Computed values

## (110) monoclinic Sc5Co2 surface (C2/c), film thickness 10.8 Å
DFT-HSE06 results
E_vac − E_F: 3.1 eV

## (010) orthorhombic VCr surface (Cmmm), film thickness 6.2 Å
mBEEF results
E_vac − E_F: 4.9 eV

## (11-20) rhombohedral Ti2GaC surface (R-3m), film thickness 4.6 Å
DFT-PBEsol results
E_vac − E_F: 3.7 eV

## Sc3CP (Cmcm), (110) surface, 6.6 Å film
DFT-r2SCAN results
E_vac − E_F: 3.3 eV

## Ba, (0001) thin film, around 14 angstroms thick, outermost barium swapped out for calcium
MS-PBEl results
E_vac − E_F: 2.5 eV

## IrBiO4, (001) film, about 7 Å thick (on the ordered crystal's own axes)
DFT-r2SCAN results
E_vac − E_F: 5.4 eV

## (100) monoclinic ZrTi4Ir surface (C2/m), film thickness 4.0 Å
rev-vdW-DF2 results
E_vac − E_F: 3.7 eV

## (110) orthorhombic Mn3Pt2Ni5 surface (Pmmm), film thickness 8.4 Å
DFT-PBEsol results
E_vac − E_F: 5.0 eV

## (11-20) hexagonal Y2SnC surface (P63/mmc), film thickness 5.4 Å
DFT (LDA) results
E_vac − E_F: 3.1 eV

## (10-10) rhombohedral ScMoO2 surface (R-3m), film thickness 8.7 Å
DFT-r2SCAN results
E_vac − E_F: 4.1 eV

## PtBi2 (Pnnm), (110) surface, 8.6 Å film
r2SCAN+SOC results
E_vac − E_F: 4.2 eV

## (11-20) rhombohedral PtPdSi4 surface (R-3m), film thickness 8.2 Å
MS-B86bl results
E_vac − E_F: 4.5 eV

## Rh3PtAl4 (P4/mmm), (110) surface, 6.2 Å film
DFT-r2SCAN results
E_vac − E_F: 4.9 eV

## (110) cubic ScZrNi2 surface (Fm-3m), film thickness 11.1 Å
DFT-PBEsol results
E_vac − E_F: 3.6 eV

## SnWMoS6, neutral Sn-on-S antisite (next to 2 Mo and 1 W) in a sheet, 27-atom cell
vdW-DF2 results
remark: doubtful
E_vac − E_F: 5.4 eV

## (11-20) rhombohedral FeCo3Ni4 surface (R3m), film thickness 3.7 Å
DFT-PBEsol results
E_vac − E_F: 4.6 eV

## LaPt2Zn4 (P42/mnm), (100) surface, 11.3 Å film
DFT-r2SCAN results
E_vac − E_F: 4.1 eV

## W5Mo3 (P4/mmm), (110) surface, 4.4 Å film
WC results
E_vac − E_F: 4.3 eV

## (100) tetragonal UBiTe surface (P4/nmm), film thickness 8.7 Å
DFT-PBEsol results
E_vac − E_F: 4.0 eV

## (110) tetragonal Mn2Fe3Pd3Ni2 surface (P4mm), film thickness 7.6 Å
DFT-r2SCAN results
remark: not the ground state
E_vac − E_F: 4.4 eV

## (100) tetragonal ordered Hf0.5Ti1.5P surface (I4mm), film thickness 7.2 Å
DFT-r2SCAN results
E_vac − E_F: 3.8 eV

## (100) tetragonal UPd2Ge2 surface (I4/mmm), film thickness 8.2 Å
DFT-PBEsol results
remark: not the ground state
E_vac − E_F: 4.1 eV

## (100) tetragonal LaYBi surface (P4/nmm), film thickness 11.5 Å
r2SCAN+SOC results
E_vac − E_F: 3.1 eV

## CaCuSn (P-62m), (10-10) surface, 12.7 Å film
vdW-DF3-opt2 results
E_vac − E_F: 3.3 eV

## (100) orthorhombic Sr2PbGe2 surface (Cmmm), film thickness 8.1 Å
rev-vdW-DF2 results
E_vac − E_F: 3.3 eV

## (001) orthorhombic Nb6Mo5Ge surface (Immm), film thickness 20.3 Å
DFT-PBEsol results
E_vac − E_F: 4.8 eV

## (110) tetragonal MgSc2Co surface (P4/mmm), film thickness 6.6 Å
HISS results
remark: doubtful
E_vac − E_F: 3.5 eV

## (010) orthorhombic IrIn3 surface (Cmcm), film thickness 9.6 Å
optB88-vdW results
E_vac − E_F: 4.2 eV

## TiNbRu2 (P4/mmm), (110) surface, 6.5 Å film
DFT-PBEsol results
E_vac − E_F: 4.6 eV

## (100) orthorhombic Pd2PtSn2 surface (Cmc21), film thickness 6.5 Å
DFT (LDA) results
E_vac − E_F: 4.7 eV

## CaMgY2, (110) film, about 8 Å thick (on the ordered crystal's own axes), with Ba for the outermost Ca
EV93 results
E_vac − E_F: 2.4 eV

## (11-20) rhombohedral V2GaC surface (R-3m), film thickness 7.3 Å
BLYP results
E_vac − E_F: 3.3 eV